First-principles data

When the reaction Hf* + 2 GaCl3(g) → [2 Ga in Hf's place, with 2 Cl adsorbed]* + HfCl4(g) at a top Hf atom (originally bonded to 6 O) on bare monoclinic HfO2(-111) (1.31 nm² cell) is calculated with rev-vdW-DF2//r2SCAN+rVV10 (remark: not checked against measurements), the energy of reaction for the conversion is -0.53 eV.

We ran r2SCAN+rVV10 on the reaction Al* + NbF5(g) → [1 Nb in Al's place, with 2 F adsorbed]* + AlF3(g) at a top Al atom (originally bonded to 3 O) on bare α-Al2O3(0001) (1.37 nm² cell) (remark: not checked against measurements) and found that its energy of reaction for the conversion is -1.76 eV.

When the reaction Zr* + WF6(g) → [1 W in Zr's place, with 2 F adsorbed]* + ZrF4(g) at a top Zr atom (originally bonded to 6 O) on pristine monoclinic ZrO₂(1̄11) (surface area of 1.33 nm² per cell) is calculated with HSE06-D3(BJ)//r2SCAN+rVV10 (remark: not checked against measurements), the energy of reaction for the conversion is -1.79 eV.

When the reaction Sc* + TiCl4(g) → [1 Ti in Sc's place, with 1 Cl adsorbed]* + ScCl3(g) at a top Sc atom (originally bonded to 5 O) on clean Sc₂O₃(111) surface of the bixbyite phase (surface area of 1.67 nm² per cell) is calculated with RPBE//r2SCAN+rVV10 (remark: not checked against measurements), the energy of reaction for the conversion is -0.62 eV.

When the reaction Ti* + 2 Ga(CH3)3(g) → [2 Ga in Ti's place, with 2 CH3 adsorbed]* + Ti(CH3)4(g) at a top Ti atom (originally bonded to 5 O) on bare rutile TiO2(110) (1.15 nm² cell) is calculated with rev-vdW-DF2//r2SCAN+rVV10 (remark: not checked against measurements; a state may be metastable; sensitive to the slab's thickness; the new atom lies far from the old one's site), the energy of reaction for the conversion is 2.05 eV.

We ran HSE06-D3(BJ)//r2SCAN+rVV10 on the reaction La* + TiCl4(g) → [1 Ti in La's place, with 1 Cl adsorbed]* + LaCl3(g) at a top La atom (originally bonded to 6 O) on La₂O₃(0001) (hexagonal, bare surface) (surface area of 1.20 nm² per cell) (remark: not checked against measurements) and found that its energy of reaction for the conversion is -0.75 eV.

We ran RPBE//r2SCAN+rVV10 on the reaction Zn* + BCl3(g) → [1 B in Zn's place, with 1 Cl adsorbed]* + ZnCl2(g) at a top Zn atom (originally bonded to 3 O) on pristine wurtzite ZnO(101̄0) (surface area of 1.34 nm² per cell) (remark: not checked against measurements) and found that its energy of reaction for the conversion is -3.17 eV.

When the reaction In* + BBr3(g) → [1 B in In's place]* + InBr3(g) at a top In atom (originally bonded to 5 O) on clean In₂O₃(111) surface of the bixbyite phase (surface area of 1.78 nm² per cell) is calculated with rev-vdW-DF2//r2SCAN+rVV10 (remark: not checked against measurements), the energy of reaction for the conversion is -1.03 eV.

When the reaction Fe* + SiCl4(g) → [1 Si in Fe's place, with 1 Cl adsorbed]* + FeCl3(g) at a top Fe atom (originally bonded to 5 O) on clean (011̄2)-oriented α-Fe₂O₃ slab (surface area of 1.35 nm² per cell) is calculated with RPBE//r2SCAN+rVV10 (remark: not checked against measurements; a state may be metastable), the energy of reaction for the conversion is -0.43 eV.

We ran r2SCAN+rVV10 on the reaction Ga* + BCl3(g) → [1 B in Ga's place]* + GaCl3(g) at a top Ga atom (originally bonded to 3 O) on β-Ga₂O₃ (010), clean surface (surface area of 1.37 nm² per cell) (remark: not checked against measurements; the surface is metastable, as it has a lower form) and found that its energy of reaction for the conversion is -2.28 eV.

When the reaction Sn* + NbCl5(g) → [1 Nb in Sn's place, with 1 Cl adsorbed]* + SnCl4(g) at a top Sn atom (originally bonded to 5 O) on clean SnO₂(110) (rutile) (surface area of 1.29 nm² per cell) is calculated with ωB97M-V//r2SCAN+rVV10 (remark: not checked against measurements; sensitive to the slab's thickness), the energy of reaction for the conversion is -2.49 eV.

When the reaction Cr* + SiCl4(g) → [1 Si in Cr's place, with 1 Cl adsorbed]* + CrCl3(g) at a top Cr atom (originally bonded to 5 O) on clean Cr₂O₃(011̄2) surface (surface area of 1.32 nm² per cell) is calculated with HSE06-D3(BJ)//r2SCAN+rVV10 (remark: not checked against measurements), the energy of reaction for the conversion is 0.16 eV.

When the reaction Ni* + WCl6(g) → [1 W in Ni's place, with 4 Cl adsorbed]* + NiCl2(g) at a top Ni atom (originally bonded to 5 O) on clean NiO(100) surface (surface area of 1.38 nm² per cell) is calculated with rev-vdW-DF2//r2SCAN+rVV10 (remark: not checked against measurements; another spin state is close in energy), the energy of reaction for the conversion is -2.74 eV.

When the reaction Y* + Al(CH3)3(g) → [1 Al in Y's place]* + Y(CH3)3(g) at a top Y atom (originally bonded to 5 O) on bare bixbyite Y2O3(111) (1.94 nm² cell) is calculated with r2SCAN+rVV10 (remark: not checked against measurements), the energy of reaction for the conversion is 3.50 eV.

We ran RPBE//r2SCAN+rVV10 on the reaction Ca* + SiCl4(g) → [1 Si in Ca's place, with 2 Cl adsorbed]* + CaCl2(g) at a top Ca atom (originally bonded to 5 O) on bare CaO(100) (1.37 nm² cell) (remark: not checked against measurements) and found that its energy of reaction for the conversion is -2.53 eV.

When the reaction Cu* + AlCl3(g) → [1 Al in Cu's place, with 1 Cl adsorbed]* + CuCl2(g) at a top Cu atom (originally bonded to 3 O) on clean CuO(111) surface (surface area of 1.39 nm² per cell) is calculated with RPBE//r2SCAN+rVV10 (remark: not checked against measurements; a lower magnetic state may exist; its electronic state is in doubt; r2SCAN+rVV10 distorts this crystal's cell), the energy of reaction for the conversion is -0.29 eV.

When the reaction Si* + TaCl5(g) → [1 Ta in Si's place, with 1 Cl adsorbed]* + SiCl4(g) at a top Si atom (originally bonded to 4 O) on a-SiO₂, 1.4 free OH per square nanometre (surface area of 1.45 nm² per cell) is calculated with HSE06-D3(BJ)//r2SCAN+rVV10 (remark: not checked against measurements; one patch of a glass that a learned potential made; the site is in a strained three-membered ring; the surface is metastable, as it has a lower form), the energy of reaction for the conversion is -0.35 eV.

When the reaction Mg* + GaCl3(g) → [1 Ga in Mg's place, with 1 Cl adsorbed]* + MgCl2(g) at a top Mg atom (originally bonded to 5 O) on clean MgO(100) surface (surface area of 1.41 nm² per cell) is calculated with rev-vdW-DF2//r2SCAN+rVV10 (remark: not checked against measurements), the energy of reaction for the conversion is 0.47 eV.